Simulation summary

formula & space group & system & functional & remark & result \\
\hline
gaseous Ir(C5Me5)(C2H4) & - & name: (ethylene)(pentamethylcyclopentadienyl)iridium & ωB97M-V//ωB97X-D3(BJ) & - & carbon 2p content of the orbital vacated by vertical electron removal 54 %; iridium 5d content of the orbital vacated by vertical electron removal 37 %; hydrogen 1s content of the orbital vacated by vertical electron removal 6 %; hole-orbital RMS radius (vertical ionisation) 2.0 Å \\
reaction Ti(CH3)2(Cp)* → Ti(CH3)2* + (Cp)* on Si-terminated C49-TiSi2(021) (axes a < c < b) & - & - & RPBE//rev-vdW-DF2 & - & barrier height from the adsorbed reactant to the transition state 1.56 eV \\
ZrO2 & Pca21 & Sr on Zr's site, with the pure elements as reservoirs & HSE06 hybrid DFT & a hybrid suits this metal reservoir poorly; not checked against measurements & defect formation enthalpy with the Fermi energy at midgap 4.24 eV; most stable charge state with the Fermi level at midgap -2 e; E_form at the VBM (q = 0) 7.45 eV; E_form at the VBM (q = -2) 9.76 eV \\
[Ta(C₃H₆NO₃)(OH)₄] dissolved in water & - & octahedral, singlet, ligand bound by 1 alcohol O and 1 carboxyl O, protonated at amine N; ligand, in any protonation state: L-serinate & B3LYP-D4/C-PCM with 12 explicit outer waters & - & mean bond length from Ta to the ligand's alcohol O 2.061 Å; ⟨r(Ta–O_carboxyl)⟩ 2.170 Å; mean tantalum–oxygen distance for coordinated OH⁻ 1.958 Å; number of solute–H···OH₂ hydrogen bonds to the outer waters 5; number of hydrogen bonds accepted from outer-sphere water molecules 7 \\
bare Mo(110) & - & MoCl5 adsorbed on a full inhibitor layer of acetylacetone (enol) (bound by Hacac → C5H7O2* + ½ H2; 3.3 per nm²), 1.54 nm² cell, gas at 10 Pa & transition-state theory on r²SCAN+rVV10 & not checked against measurements; each molecule is taken to wait as the bound ion; the adsorbed precursor is ionized, so this holds only at about one per cell; with estimated vibrations & log10(θ) at adsorption-desorption equilibrium for the intact molecule, 400 °C, reactions ignored -0.1 \\
thermal ALD of iridium films on Ir(111) from the β-diketonate precursor Ir(acac)(CO)₂ with SiH₄ as the second reactant & - & doses: 10 Pa for 2 s then 100 Pa for 10 s, with 5 s purges, acac: acetylacetonate & a mean-field microkinetic model on rev-vdW-DF2 (worse than guessing on published processes) & this model missed its lab check; the model has no sink for the precursor's carbon, so any that stays limits growth; by-products leave only because the model's crowding weakens their binding; unlimited, CVD-like growth from an endless supply of gas, with solid Si favoured & net per-cycle Ir growth at 300 °C 0.62 atoms/nm²; net per-cycle Ir growth at 400 °C 8.8 atoms/nm² \\
sublimation Zr2(C6H15NSi)2(NMe2)4(s) → Zr2(C6H15NSi)2(NMe2)4(g) (C6H15NSi has SMILES CC(C)(C)[Si](C)(C)[N-2]) & - & molecular crystal, space group P21/c, 2 formula units per primitive cell & r²SCAN+rVV10//rev-vdW-DF2 & the same calculation in rev-vdW-DF2 missed its lab check on differences between like compounds & E_sub (no ZPE or thermal corrections) 162.1 kJ mol⁻¹; sublimation enthalpy ΔH_sub at 298 K 158.9 kJ mol⁻¹ \\
CH₂CH_ad → CH₂C_ad + H_ad on δ-Ni₂Si (100) (Ni-terminated, axes b < a < c) & - & - & harmonic transition-state theory on optB88-vdW//rev-vdW-DF2 & the same calculation in rev-vdW-DF2 missed its lab check on barriers & lg(k_fwd/s⁻¹) at 200 °C 4.1; lg(k_fwd/s⁻¹) at 300 °C 5.8; lg(k_fwd/s⁻¹) at 400 °C 6.9; log10 of the reverse rate constant in s⁻¹ at 300 °C, per site at unit coverages 8.1 \\
bare Ru(0001) & - & MoCl5 adsorbed on a full inhibitor layer of 3-hexyne (bound by hexyne → C6H9* + ½ H2; 3.2 per nm²), 1.57 nm² cell, gas at 10 Pa & transition-state theory on optB88-vdW//r²SCAN+rVV10 & not checked against measurements; each molecule is taken to wait as the bound ion; the adsorbed precursor is ionized, so this holds only at about one per cell; with estimated vibrations & log10(θ) at adsorption-desorption equilibrium for the intact molecule, 400 °C, reactions ignored -2.3 \\
amorphous-phase InGaZnO₄ & - & Ga atom (bonded to 4 O; 3.72 Å from the defect) at an O vacancy holding two H (charge +2; as one H on metal and a hydroxyl; the missing O was bonded to 2 In and 1 Ga; nearest metals Ga at 1.8 Å, In at 2.1 Å, In at 3.0 Å, Ga at 3.7 Å and Ga at 3.7 Å) & HSE06 on r²SCAN geometries & such values missed their lab check; a learned potential made the glass & gallium-71 quadrupolar coupling C_Q -14.8 MHz \\
H at the coincidence-lattice interface between Cu(111) and Si-terminated 3C-SiC(111) & - & one solute atom per 0.72 nm², matched at 13:9 surface cells, rotated by 13.9°, SiC strained by -1.4% and -1.4% & r2SCAN meta-GGA & not checked against measurements; an idealized interface, with no sites tried inside the SiC; the conductor would break within itself first; includes a transfer of charge that parted faces wouldn't have & bulk-to-free-surface segregation energy of an interstitial solute, bulk Cu to SiC fracture surface (negative ⇒ segregation favoured) -1.96 eV \\
aqueous [B(H3SiO4)(OH)2] & - & trigonal planar, singlet, ligand bound by 1 O, protonated at O ×3; ligand, in any protonation state: silicate & ωB97M-V/SMD//B3LYP-D4 with 12 explicit outer waters & - & net IAO charge on the outer-sphere waters 0.19 e \\